DFT-r2SCAN gives Zr2Te [C2/m] a Zr–Zr nearest-neighbor distance of 2.90 Å and a minimum zirconium–tellurium bond distance d_min of 2.96 Å.
r2SCAN+U gives trigonal PuNiLaO6 [P-31c] a minimum plutonium–oxygen bond distance d_min of 2.00 Å, a minimum nickel–oxygen bond distance d_min of 2.07 Å and a minimum lanthanum–oxygen bond distance d_min of 2.43 Å.
DFT-r2SCAN gives hexagonal SnZnNb4C2 [P-6m2] a minimum niobium–carbon bond distance d_min of 2.17 Å, a minimum niobium–zinc bond distance d_min of 2.86 Å and a minimum niobium–tin bond distance d_min of 2.97 Å.
DFT-r2SCAN predicts that orthorhombic SnSc4GeC [Cmcm] has a minimum scandium–carbon bond distance d_min of 2.20 Å, a minimum scandium–germanium bond distance d_min of 2.91 Å and a minimum scandium–tin bond distance d_min of 2.92 Å.
r2SCAN+rVV10 predicts that PbThI6 [P-31c] has a minimum thorium–iodine bond distance d_min of 3.07 Å and a minimum lead–iodine bond distance d_min of 3.21 Å.
r2SCAN+rVV10 gives triclinic C12H7Cl4NO2S [P-1] a minimum hydrogen–nitrogen bond distance d_min of 1.02 Å, a minimum carbon–hydrogen bond distance d_min of 1.08 Å, a C–C nearest-neighbor distance of 1.38 Å, a minimum oxygen–sulfur bond distance d_min of 1.43 Å and a minimum carbon–chlorine bond distance d_min of 1.72 Å.
DFT-r2SCAN gives trigonal Ir2Rh7 [P-31m] a minimum rhodium–iridium bond distance d_min of 2.69 Å and a Rh–Rh nearest-neighbor distance of 2.69 Å.
DFT-r2SCAN predicts that tetragonal ReZr2 [P4_2/mnm] has a Re–Re nearest-neighbor distance of 2.59 Å and a Zr–Zr nearest-neighbor distance of 2.73 Å.
DFT-r2SCAN gives hexagonal SnInMg6 [P-6m2] a Mg–Mg nearest-neighbor distance of 3.14 Å, a minimum magnesium–indium bond distance d_min of 3.15 Å and a minimum magnesium–tin bond distance d_min of 3.15 Å.
DFT-r2SCAN gives tetragonal Au2Pd5Mn [I4/mmm] a minimum manganese–palladium bond distance d_min of 2.79 Å, a minimum palladium–gold bond distance d_min of 2.79 Å and a Pd–Pd nearest-neighbor distance of 2.79 Å.
DFT-r2SCAN predicts that cubic Zn2ScY [Fm-3m] has a minimum scandium–zinc bond distance d_min of 2.99 Å and a minimum yttrium–zinc bond distance d_min of 2.99 Å.
r2SCAN+rVV10 predicts that monoclinic ReOF2 [C2/m] has a minimum rhenium–fluorine bond distance d_min of 1.86 Å and a minimum rhenium–oxygen bond distance d_min of 1.86 Å.
DFT-r2SCAN gives Ni2Ir [Cmcm] a minimum nickel–iridium bond distance d_min of 2.53 Å and a Ni–Ni nearest-neighbor distance of 2.54 Å.
DFT-r2SCAN predicts that tetragonal SnNi4La2P3 [P-4m2] has a minimum nickel–phosphorus bond distance d_min of 2.31 Å, a minimum nickel–tin bond distance d_min of 2.48 Å and a minimum lanthanum–nickel bond distance d_min of 3.06 Å.
DFT-r2SCAN predicts that monoclinic Rh2ScLi3O6 [C2/m] has a minimum lithium–oxygen bond distance d_min of 2.02 Å, a minimum rhodium–oxygen bond distance d_min of 2.05 Å and a minimum scandium–oxygen bond distance d_min of 2.10 Å.
DFT-r2SCAN predicts that tetragonal Ni4CaSi4 [I4/m] has a minimum nickel–silicon bond distance d_min of 2.26 Å and a minimum calcium–nickel bond distance d_min of 2.95 Å.